Simulation summary

r²SCAN predicts that B on Si's site with added H near the interface of pseudomorphic Si0.75Ge0.25 on Si(001) (7.5 Å into the Si from interface 1) (remark: one site in one model; shallow levels aren't counted) has a stable charge across the gap of Si0.75Ge0.25 of 0.00 e. r2SCAN+rVV10 gives the reaction Si-O + H2 → Si-H + H-O of one molecule with one Si-O bond in non-crystalline La₂Si₂O₇ (at one 1.61 Å bond picked as typical, with the attacked Si bonded to 4 O, and the leaving O to 1 Si and 2 La at angles of 95° and 139° to the bond) (remark: a learned potential made the glass) a zero-point correction to the energy of the molecule beside the bond before it reacts (relative to the free gas and the empty glass) of 0.17 eV. BEEF-vdW on rev-vdW-DF2 geometries gives an ordered monolayer of the thiol C12H26S (R-SH → RS* + ½ H2, R = dodecyl) on pristine (0001) facet of Re (5.08 molecules per nm², 1 per cell) (remark: not checked against measurements) a reaction energy per molecule (from the uncoated surface and the gas, negative if favourable) of -2.23 eV and a work function of the uncoated surface of 5.23 eV. LAK on r2SCAN geometries predicts that InP:Ca (F-43m, [Ca] = 1.2×10²¹ cm⁻³, 6.25% of the In sublattice) (periodic array of neutral dopants, at the undoped r2SCAN+rVV10 lattice, no spin-orbit coupling) (remark: not checked against measurements) has a dopant scattering potential for holes (rms matrix element times cell volume, between states 0.76 Å⁻¹ apart and 0.25 eV from the band edge) of 42 eV Å³. r2SCAN+rVV10 gives the band of the Ga-C stretch of CH3 bonded to Ga (one mode per cell) at the reacting site after the step O-GaMe2* + H2O → O-GaMe(OH)* + CH4 (earlier: GaMe3 binds at O-H and loses Me as CH4) on amorphous InGaZnO4 with 6.9 OH per nm² (1.2 nm² cell) (remark: one small patch, and a learned potential made the glass; the product may have lower forms) a mean length of the stretching bonds of 1.935 Å and a Cartesian force constant between the bond's two atoms (along the bond) of 13.2 eV/Å². r²SCAN gives the C–N complex (Cᵢ–Nᵢ) in 4H-carborundum (in its lowest form at each charge) (remark: not checked against measurements) a lowest principal value of the elastic dipole (positive if it expands the crystal) (charge +1, Fermi level at the valence band top) of 5.4 eV, a middle principal value of the elastic dipole (positive if it expands the crystal) (charge +1, Fermi level at the valence band top) of 13.6 eV and a highest principal value of the elastic dipole (positive if it expands the crystal) (charge +1, Fermi level at the valence band top) of 61.8 eV. r2SCAN+rVV10 gives a free-standing HfO₂ slab (parent phase: polar orthorhombic Pca21, orientation: (001), cation layers: 6) (polar axis c, 1×2 cell, with 2 × (OH⁻ added on the positive face and H⁺ added on the negative face), doped with 2 La for Hf and 1 O vacancy per 52 Å² cell, dopants in the middle layers) (remark: not checked against measurements; the doped film is only metastable) a mean change on doping in the bond vectors of cation layer 1 (counted from the polarization's positive face) of 0.04 Å, a mean change on doping in the bond vectors of cation layer 2 (counted from the polarization's positive face) of 0.06 Å, a mean change on doping in the bond vectors of cation layer 3 (counted from the polarization's positive face) of 0.21 Å, a mean change on doping in the bond vectors of cation layer 4 (counted from the polarization's positive face) of 0.45 Å, a mean change on doping in the bond vectors of cation layer 5 (counted from the polarization's positive face) of 0.54 Å and a mean change on doping in the bond vectors of cation layer 6 (counted from the polarization's positive face) of 0.50 Å. harmonic transition-state theory on r2SCAN+rVV10//rev-vdW-DF2 predicts that the dissociation of adsorbed CH₃N into adsorbed CH₃ and N on Mo/Si-terminated tetragonal MoSi₂(110) (remark: the same calculation in rev-vdW-DF2 missed its lab check on barriers) has a log10 of the forward rate constant in s⁻¹ (200 °C) of -3.6, a log10 of the forward rate constant in s⁻¹ (300 °C) of -0.7, a log10 of the forward rate constant in s⁻¹ (400 °C) of 1.3 and a log10 of the backward rate constant in s⁻¹ (300 °C, per site at unit coverages) of -1.8. HSEsol predicts that Sc replacing Al (Sc(Al)) in rhombohedral lanthanum aluminium oxide (R3̄c) (in its lowest form at each charge) (remark: rough, as the host's stress is far from linear; the supercell may bias an open shell's anisotropy; not checked against measurements) has a lowest principal value of the elastic dipole (positive if it expands the crystal) (charge +1, Fermi level at the valence band top) of 10.2 eV, a middle principal value of the elastic dipole (positive if it expands the crystal) (charge +1, Fermi level at the valence band top) of 20.1 eV and a highest principal value of the elastic dipole (positive if it expands the crystal) (charge +1, Fermi level at the valence band top) of 20.3 eV. DD-PBE0 on HSE06 geometries predicts that the Y–vacancy complex (Y(Al)–V(O)) in α-aluminum(III) oxide (R3̄c) (charge +1, spin 1/2, about C1 symmetry, nucleus: Y with 9 O at 2.07 to 3.04 Å, part of the defect, 3.06 Å from the atom with the most spin) (remark: the isotropic part lacks core polarization) has an isotropic ⁸⁹Y hyperfine coupling a of -142 MHz and an axial ⁸⁹Y hyperfine coupling b (A∥ = a + 2b) of -12.5 MHz. r²SCAN predicts that an In atom (bonded to 5 O; 3.57 Å from the defect) at interstitial H (charge +1; as a hydroxyl; nearest metals In at 2.5 Å, In at 2.6 Å, In at 2.6 Å, In at 2.8 Å and In at 3.1 Å) in amorphous InGaZnO_x (In/Ga/Zn molar ratio 10/1/1) (remark: such values missed their lab check, which had only other elements; a learned potential made the glass; includes a lasting rearrangement of the glass) has a quadrupole coupling C_Q of ¹¹⁵In of 175 MHz and a field-gradient asymmetry η of 0.69. HSE06-D3(BJ)//r2SCAN+rVV10 predicts that the reaction CH3(g) + H* → CH4(g) (abstraction by a radical) at a surface N adatom on H-covered AlN(0001)-2×2 with N adatoms (1.00 nm² cell) (remark: not checked against measurements) has a reaction energy (from the separated reactants to the separated products) of 0.43 eV, a reaction energy (from the separated reactants to the adsorbed products, before desorption) of 0.32 eV and a desorption energy of the gaseous product of 0.12 eV. transition-state theory on HSE06-D3(BJ)//r2SCAN+rVV10 with a ωB97M-V cluster correction predicts that the reaction O-H* + O-GeMe3* → (O)2GeMe2* + CH4 (later ligand exchange; following O-H* + GeMe4 → O-GeMe3* + CH4; the grafted Ge is bonded to one O of the surface) on a-SiO₂ slab with a surface OH concentration of 4.1 per nm² (1.45 nm² cell) (remark: r2SCAN+rVV10 missed its lab check on barriers; one patch of a glass that a learned potential made) has a log10 of the rate constant of crossing the barrier in s⁻¹ (100 °C) of -18.4, a log10 of the rate constant of crossing the barrier in s⁻¹ (200 °C) of -12.0, a log10 of the rate constant of crossing the barrier in s⁻¹ (300 °C) of -7.8 and a log10 of the rate constant of crossing the barrier in s⁻¹ (400 °C) of -4.9. r2SCAN+rVV10 predicts that an N atom (in C7H12NOZr; bonded to 2 C and Zr) of the adsorbed product of the step O-Zr(C5H5)(NMe2)2* + H2O → O-Zr(C5H5)(NMe2)(OH)* + HNMe2 (earlier: ZrCp(NMe2)3 binds at O-H and loses NMe2 as HNMe2) on amorphous Ta₂O₅ bearing 4.7 OH groups per square nanometer (coverage 0.79 per nm²) (remark: one small patch, and a learned potential made the glass; the surface is metastable, as it has a lower form; the product may have lower forms) has a shortest bond length N-C of 1.44 Å, a longest bond length N-C of 1.46 Å, a bond length N-Zr of 2.03 Å and a height above the adsorbate-free surface's top heavy atom of 1.1 Å. PBEsol gives Fe/Rh(100), single adatom at a close-packed step (remark: the same calculation in r2SCAN+rVV10 missed its lab check on metal adatoms) an adsorption energy at the step's foot, from the free atom (negative if bound) of -5.752 eV. dielectric-dependent range-separated hybrid r2SCAN gives a single F atom adsorbed on a free-standing 2H-WSe₂ monolayer at +2% biaxial strain a highest stable charge of 1 e and a lowest stable charge of -1 e. ωB97M-V/C-PCM//B3LYP-D4 with no outer waters and a literature proton hydration energy predicts that the aqueous half-reaction [Ce(C10H12N2O8)(H2O)2] + e⁻ ⇌ [Ce(C10H12N2O8)(H2O)2]⁻ (ligand, in any protonation state: ethylenediaminetetraacetate) (remark: the same calculation in ωB97M-V/SMD missed its lab check) has a standard reduction potential vs SHE of 1.21 V. LAK on r2SCAN geometries predicts that an O atom (bonded to 3 In; 2.55 Å from the defect) at interstitial H (charge -1; as H on metal; nearest metals In at 1.9 Å, In at 2.0 Å, In at 2.9 Å, In at 3.3 Å and In at 3.4 Å) in amorphous In₂O₃ (a-In₂O₃) (remark: such values missed their lab check; a learned potential made the glass; the structure isn't a minimum in HSE06; usually not the lowest form at this charge) has a quadrupole coupling C_Q of ¹⁷O of 4.08 MHz. r2SCAN ΔSCF on r2SCAN+rVV10 geometries predicts that a C atom (in C6H15O3Si; bonded to 2 H, O and C; one of 3 alike) of reacted Si(OEt)4 (split into C6H15FO3Si (with F from the slab, with no bond to the surface) and C2H5O (on Si)) on F-terminated Si(100)-(2×1) (one F per dimer atom) (coverage 0.85 per nm²) (remark: not checked against measurements; other products may be lower) has a core-level C 1s binding-energy shift (relative to C bonded to 2 H, O and C in gaseous Si(OEt)4) of 0.07 eV, an initial-state part of the C 1s shift (relative to C bonded to 2 H, O and C in gaseous Si(OEt)4) of 1.04 eV and a final-state (screening) part of the C 1s shift (relative to C bonded to 2 H, O and C in gaseous Si(OEt)4) of -0.97 eV. LDA on r2SCAN+rVV10 geometries gives a wurtzite Al₀.₆₇Sc₀.₃₃N(0001) capacitor with short-circuited Mo(110) electrodes (8 cation planes thick, ordered alloy with zigzag chains of the rarer cation, bcc Mo strained to fit the film, single domain, with Ti in place of the metal of the electrode's first plane at its top interface, polarized toward the top interface) (remark: not checked against measurements; an interface reacted) an out-of-plane electric field in the film (negative if it opposes the polarization) of -1.1 MV/cm. RPBE gives Si substituting for Ni at the coincidence interface of Si-terminated NiSi2(111) with O-terminated α-quartz SiO2(0001) (one antisite atom per 0.88 nm², matched at 7:4 surface cells, rotated by 19.1°, SiO2 strained by 2.4% and 2.4%) (remark: not checked against measurements; an idealized interface, with no sites tried inside the SiO2; the partner has distorted) a segregation energy from a substitutional site in bulk NiSi2 (negative if bound) (most stable site) of -0.74 eV. r2SCAN ΔSCF on r2SCAN+rVV10 geometries gives a surface O atom (bonded to 2 Ga, and to C of the adsorbate; 0.9 Å above the adsorbate-free surface's top heavy atom) beside intact adsorbed acetic acid on bare β-Ga2O3(010) (coverage 0.73 per nm²) (remark: its lab check passed, but had no case like this; the surface is metastable, as it has a lower form; at best metastable, as a reacted form is lower; a bond of the surface opens) a core-level O 1s binding energy (from the vacuum level of the adsorbate-free surface, calibrated to one measured line) of 537.58 eV, a core-level O 1s binding-energy shift (relative to the substrate's own line) of 1.24 eV, an initial-state part of the O 1s shift (relative to the substrate's own line) of 1.02 eV and a final-state (screening) part of the O 1s shift (relative to the substrate's own line) of 0.22 eV. transition-state theory on HSE06-D3(BJ)//r2SCAN+rVV10 with a ωB97M-V cluster correction predicts that the reaction N-SiMe(NMe2)2* + NH3 → N-SiMe(NH2)(NMe2)* + HNMe2 (co-reactant's ligand exchange; following N-H* + SiMe(NMe2)3 → N-SiMe(NMe2)2* + HNMe2; the grafted Si is bonded to one NH of the surface) on NH₂/NH-terminated β-Si₃N₄(0001) (6.0 and 6.0 nm⁻², respectively) (1.50 nm² cell) (remark: r2SCAN+rVV10 missed its lab check on barriers) has a log10 of the rate of crossing the barrier in s⁻¹ (from the gas at 1 Torr, per free site, 100 °C) of -17.4, a log10 of the rate of crossing the barrier in s⁻¹ (from the gas at 1 Torr, per free site, 200 °C) of -13.4, a log10 of the rate of crossing the barrier in s⁻¹ (from the gas at 1 Torr, per free site, 300 °C) of -10.8, a log10 of the rate of crossing the barrier in s⁻¹ (from the gas at 1 Torr, per free site, 400 °C) of -8.9, a log10 of the rate constant of crossing the barrier in s⁻¹ (from the adsorbed state, 100 °C) of -12.3 and a log10 of the rate constant of crossing the barrier in s⁻¹ (from the adsorbed state, 200 °C) of -7.4. r2SCAN+rVV10 gives the etch step (*Ge)2(*GeH)Ge• + Cl2(g) → (*Ge)2(*GeH)GeCl + Cl(g) (the dangling bond taking Cl from Cl2) on H-terminated Ge(100)-(2×1) (one H per dimer atom) (1.28 nm² cell) (remark: this method missed its lab check on barriers; no saddle was found; semilocal DFT tends to lower or remove radicals' barriers; the barrier from the intact adsorbed state is unknown) an activation barrier (from the start of the path) of 0.00 eV.